First-principles data

Calculations on P-site O in pseudocubic P$_{4}$Si$_{3}$ [#215] (in the growth that favours it most) with r²SCAN with HSE06 band edges yield a formation energy in the +1 charge state with the Fermi level at the valence band maximum of 1.87 eV, a formation energy in the 0 charge state with the Fermi level at the valence band maximum of 2.52 eV and a formation energy in the -1 charge state with the Fermi level at the valence band maximum of 3.47 eV.